First-principles data

Task: estimate the optB88-vdW result for Co₄PtNi₂Al in R3̄m (remark: doubtful: it includes the strain energy of another functional's geometry).
Answer: enthalpy of formation -0.03 eV/atom

Q: What does PBEsol give for Pb₃Hf₂SnO₉ in P4mm?
A: The enthalpy of formation is -2.24 eV/atom.

Task: estimate the PET-OMAD-S (machine-learned potential) result for K₄P₃Br₃ in Cm.
Answer: enthalpy of formation -0.90 eV/atom

Q: What does LDA give for ordered W₀.₂₅Mo₀.₇₅Te₂ in Pmm2 (remark: doubtful: it includes the strain energy of another functional's geometry)?
A: The enthalpy of formation is -0.24 eV/atom.